| Compound | Space group | Case | Theory | Remark | Result | experimental value |
|---|---|---|---|---|---|---|
| CdHg₂Te₃ | P3m1 | neutral cadmium-site vacancy (VCd), 24-atom cell, μi = μi(pure element) | PET-OMAD-S (machine-learned potential) | - | formation energy 2.2 eV | - |
| SnPtS4 | C2/m | sheet, 1 layer | PBE+D3(BJ) | - | electron affinity 4.9 eV | - |
| Sn₂GeSeTe₂ | P3m1 | - | PET-OMAD-S (machine-learned potential) | - | shear modulus (Hill average) 20.90 GPa; Young's modulus (Hill average) 52.96 GPa; elastic constant C11 71.74 GPa; elastic constant C12 20.01 GPa; elastic constant C13 27.93 GPa; elastic constant C33 49.05 GPa | - |
| cubic CsNbO₃ | - | - | MACE-MPA-0 (machine-learned potential) | - | longitudinal speed of sound in a polycrystal 6.877 km/s; transverse speed of sound in a polycrystal 4.010 km/s; elastic Debye temperature 541.8 K | - |
| Ge7Si3 | R3m | neutral Ge vacancy (site 5 of 7), 40-atom cell, Ge-rich | PET-OMat-S (machine-learned potential) | - | formation energy 2.2 eV | - |
| YInN₂ | P4/mmm | neutral interstitial indium (Inᵢ), supercell size: 32 atoms | rev-vdW-DF2 | - | density of states within about 0.4 eV of the Fermi level 0.116 states/eV per atom | - |
| Al₄PN₃ | P-43m | - | DFT (PBEsol) | - | density 2.976 g/cm³; mean distance to the nearest neighbour 1.992 Å; lattice constant a 4.656 Å; mean distance from N to its 4 nearest neighbours 1.962 Å; mean distance from P to its 4 nearest neighbours 2.201 Å | - |
| NbWMo2 | Cmm2 | (010) surface, 9.1 Å film | DFT (r2SCAN) | - | work function 4.6 eV | - |
| CoAuSi₄ | R-3m | - | PET-OMat-S (machine-learned potential) | - | elastic constant C44 14.27 GPa | - |
| Nb4CN2 | I-4m2 | - | PET-OMat-S (machine-learned potential) | without LO-TO splitting | highest zone-center phonon frequency 605 cm⁻¹ | - |
| TaWSi₄(010) | Cmmm | 15.9-Å-thick slab | revPBE | doubtful: it includes the strain energy of another functional's geometry | surface energy 2.1 J/m² | - |
| WSSe | P-3m1 | atomically thin sheet, 1-layer-thick film | PBE+D3(BJ) | - | mean distance to the nearest neighbour 2.455 Å; height between the outermost atoms 3.261 Å; lattice constant a 3.221 Å | - |
| VWSi₄(010) | Cmmm | 11.7-Å-thick slab | DFT (PBEsol) | - | surface energy 2.6 J/m² | - |
| Ti2GaAl | Pmmm | - | PW91 | - | density of states within about 0.2 eV of the Fermi level 0.827 states/eV per atom | - |
| MoPt2-type VPt₂(001) | - | 4.2-Å-thick slab | WC | doubtful: it includes the strain energy of another functional's geometry | surface energy 2.7 J/m² | - |
| Bi₂Te₃ | R-3m | neutral bismuth-on-tellurium antisite (BiTe) (6-fold site), tellurium-rich, 35 atoms/cell | PBE+D4 | doubtful: it includes the strain energy of another functional's geometry | formation energy 1.8 eV | - |
| 3C-SiC | F-43m | As substituting for C, 1 in 27 | DFT (PBEsol) | - | lattice constant a 4.397 Å; mean distance from the doped site to its 4 nearest neighbours 2.199 Å; change in volume per atom 2.628 % | - |
| romarchite (SnO) | - | atomically thin sheet, 1-layer-thick film | PBE+D3(BJ) | - | electron affinity 2.4 eV | SnO (P4/nmm): electron affinity 3.8 eV (printed film about 4 nm thick, UPS) |
| KFeSe2 | C2/c | Mg substituting for Fe, 1 in 8 | DFT (PBEsol) | - | calculated gap between filled and empty levels 0.000 eV | - |
| Au₂CuSn₃(11-20) | R-3c | 3.7-Å-thick slab | DFT (PBEsol) | - | density of states within about 0.2 eV of the Fermi level 0.667 states/eV per atom | - |
| Ta2NbWCo12 | I4/mmm | - | PW91 | - | density of states within about 0.4 eV of the Fermi level 0.935 states/eV per atom | - |
| MnFeNi₂(100) | I-4m2 | 7.1-Å-thick slab | DFT (PBEsol) | - | net magnetic moment 2.0 μB per atom | - |
| NiCuAl(110) | I4mm | 6.2-Å-thick slab | DFT (PBEsol) | - | density of states within about 0.2 eV of the Fermi level 0.428 states/eV per atom | - |
| L10 FePt(110) | P4/mmm | 9.5-Å-thick slab | WC | doubtful: it includes the strain energy of another functional's geometry | surface energy 2.5 J/m² | - |